Simulation summary

Calculations on Pd8In2Se in P4/mmm, #123 with DFT (r2SCAN) yield a linear strain along a (%) per 1% increase in volume of 0.34 and a percent expansion of the c axis for 1% volume expansion of 0.33.

With DFT (r2SCAN), we obtain for Ca2Ru2O7 in Ima2, #46 a linear strain along a (%) per 1% increase in volume of 0.31, a relative change in lattice constant b (%) for a volume expansion of 1% of 0.45 and a percent expansion of the c axis for 1% volume expansion of 0.24.